Compound & Functional & Remark & Hopping barrier along the easiest diffusion direction [eV] \\
\hline
Ti_1 on Mo(100) & DFT (PBEsol) & the same calculation in r2SCAN+rVV10 missed its lab check on barriers & 0.781 \\